compound; symmetry; theory; Ge-site bond length averaged over the 5 nearest neighbours [Å]
ZrGe3O8; Pm, monoclinic; DFT (PBEsol); 1.855